gaseous CoCp(CO)(thf), name: carbonyl(cyclopentadienyl)(tetrahydrofuran)cobalt / binary-encounter-Bethe (BEB) theory on G0W0 levels//ωB97X-D3(BJ) (remark: not checked against measurements; a ground state's spin is unsure) / total electron ionization (EI) cross-section maximum 32.5 Å² / incident electron energy at maximum ionization cross section 82 eV
gaseous Mo(CO)4(PF3), name: tetracarbonyl(trifluorophosphine)molybdenum / binary-encounter-Bethe (BEB) theory on G0W0 levels//ωB97X-D3(BJ) (remark: not checked against measurements) / total electron ionization (EI) cross-section maximum 23.7 Å² / incident electron energy at maximum ionization cross section 92 eV
gaseous InH3(PMe3), name: trihydrido(trimethylphosphine)indium / binary-encounter-Bethe (BEB) theory on Hartree-Fock orbitals with an ωB97M-V threshold (remark: this method missed its lab check) / total electron ionization (EI) cross-section maximum 17.3 Å²
gaseous ScCl2I, name: dichloroiodoscandium / binary-encounter-Bethe (BEB) theory on G0W0 levels//ωB97X-D3(BJ) (remark: not checked against measurements) / total electron ionization (EI) cross-section maximum 15.7 Å² / incident electron energy at maximum ionization cross section 62 eV
gaseous ZnCl(OtBu), name: (tert-butoxo)chlorozinc / binary-encounter-Bethe (BEB) theory on G0W0 levels//ωB97X-D3(BJ) (remark: this method missed its lab check) / total electron ionization (EI) cross-section maximum 19.0 Å²
gaseous Ir(EtCp), name: (ethylcyclopentadienyl)iridium / binary-encounter-Bethe (BEB) theory on G0W0 levels//ωB97X-D3(BJ) (remark: not checked against measurements) / total electron ionization (EI) cross-section maximum 27.5 Å² / incident electron energy at maximum ionization cross section 68 eV
gaseous Mg(NMe2)2, name: bis(dimethylamido)magnesium / binary-encounter-Bethe (BEB) theory on Hartree-Fock orbitals with an ωB97M-V threshold (remark: this method missed its lab check) / total electron ionization (EI) cross-section maximum 19.4 Å²
gaseous WOCl4(thf), name: tetrachlorooxo(tetrahydrofuran)tungsten / binary-encounter-Bethe (BEB) theory on Hartree-Fock orbitals with an ωB97M-V threshold (remark: not checked against measurements; its ionization threshold is unsure) / total electron ionization (EI) cross-section maximum 27.2 Å² / incident electron energy at maximum ionization cross section 79 eV
gaseous Ge(tBu)Cl3, name: (tert-butyl)trichlorogermane / binary-encounter-Bethe (BEB) theory on G0W0 levels//ωB97X-D3(BJ) (remark: this method missed its lab check) / total electron ionization (EI) cross-section maximum 24.6 Å²
gaseous RuOF2, name: difluorooxoruthenium / binary-encounter-Bethe (BEB) theory on G0W0 levels//ωB97X-D3(BJ) (remark: not checked against measurements) / total electron ionization (EI) cross-section maximum 8.74 Å² / incident electron energy at maximum ionization cross section 103 eV
gaseous AlH2(tBu), name: (tert-butyl)dihydridoaluminium / binary-encounter-Bethe (BEB) theory on G0W0 levels//ωB97X-D3(BJ) (remark: this method missed its lab check) / total electron ionization (EI) cross-section maximum 16.1 Å²
gaseous Mg(OH)(OMe), name: hydroxo(methoxo)magnesium / binary-encounter-Bethe (BEB) theory on Hartree-Fock orbitals with an ωB97M-V threshold (remark: this method missed its lab check) / total electron ionization (EI) cross-section maximum 9.10 Å²
gaseous MoO2Cl2(NHMe2), name: dichloro(dimethylamine)dioxomolybdenum / binary-encounter-Bethe (BEB) theory on G0W0 levels//ωB97X-D3(BJ) (remark: not checked against measurements) / total electron ionization (EI) cross-section maximum 22.6 Å² / incident electron energy at maximum ionization cross section 78 eV
gaseous Rh(allyl)(CO)3, name: (allyl)tricarbonylrhodium / binary-encounter-Bethe (BEB) theory on G0W0 levels//ωB97X-D3(BJ) (remark: not checked against measurements) / total electron ionization (EI) cross-section maximum 23.4 Å² / incident electron energy at maximum ionization cross section 82 eV
gaseous SiHBr3, name: tribromosilane / binary-encounter-Bethe (BEB) theory on G0W0 levels//ωB97X-D3(BJ) (remark: this method missed its lab check) / total electron ionization (EI) cross-section maximum 15.9 Å²
gaseous TeCl(SH), name: chloro(sulfanyl)tellurium / binary-encounter-Bethe (BEB) theory on Hartree-Fock orbitals with an ωB97M-V threshold (remark: this method missed its lab check) / total electron ionization (EI) cross-section maximum 12.0 Å²
gaseous Ag(N2), name: (dinitrogen)silver / binary-encounter-Bethe (BEB) theory on G0W0 levels//ωB97X-D3(BJ) (remark: not checked against measurements) / total electron ionization (EI) cross-section maximum 8.97 Å² / incident electron energy at maximum ionization cross section 82 eV
gaseous PbMe4, name: tetramethyllead / binary-encounter-Bethe (BEB) theory on G0W0 levels//ωB97X-D3(BJ) (remark: this method missed its lab check; too low, as an outer core shell is left out) / total electron ionization (EI) cross-section maximum 17.9 Å²
gaseous GeH2(NMe2)2, name: bis(dimethylamino)germane / binary-encounter-Bethe (BEB) theory on Hartree-Fock orbitals with an ωB97M-V threshold (remark: this method missed its lab check) / total electron ionization (EI) cross-section maximum 19.4 Å²
gaseous RuOCl3, name: trichlorooxoruthenium / binary-encounter-Bethe (BEB) theory on G0W0 levels//ωB97X-D3(BJ) (remark: not checked against measurements) / total electron ionization (EI) cross-section maximum 16.3 Å² / incident electron energy at maximum ionization cross section 76 eV
gaseous SbO, name: antimony monoxide / binary-encounter-Bethe (BEB) theory on G0W0 levels//ωB97X-D3(BJ) (remark: this method missed its lab check) / total electron ionization (EI) cross-section maximum 6.39 Å²
gaseous GeH3(OSiMe3), name: (trimethylsiloxy)germane / binary-encounter-Bethe (BEB) theory on G0W0 levels//ωB97X-D3(BJ) (remark: this method missed its lab check) / total electron ionization (EI) cross-section maximum 19.0 Å²
gaseous BH(OMe), name: hydrido(methoxo)boron / binary-encounter-Bethe (BEB) theory on G0W0 levels//ωB97X-D3(BJ) (remark: this method missed its lab check) / total electron ionization (EI) cross-section maximum 6.98 Å²
gaseous NbO2Cl, name: chlorodioxoniobium / binary-encounter-Bethe (BEB) theory on G0W0 levels//ωB97X-D3(BJ) (remark: not checked against measurements) / total electron ionization (EI) cross-section maximum 10.9 Å² / incident electron energy at maximum ionization cross section 82 eV